Computed values

Within r²SCAN+rVV10, monoclinic NbSe3 (001) on top of rhombohedral RbNdS2 (0001), lattice match 2 is found to have a closest atomic contact across the interface of 3.31 Å and an interface dipole of 3.04 eV. Within r²SCAN+rVV10, cubic Al (110) on top of monoclinic YNbO4 (010) is found to have a closest atomic contact across the interface of 1.82 Å and an interface dipole of 0.600 eV. tetragonal Ta3B2 (110) on top of cubic CaO (100) was studied in r²SCAN+rVV10, where its closest atomic contact across the interface equals 2.05 Å and its interface dipole equals 3.67 eV. hexagonal Ta2AlC (0001) on top of cubic ZrOS (110) was studied in r²SCAN+rVV10, where its closest atomic contact across the interface equals 2.29 Å and its interface dipole equals 0.726 eV.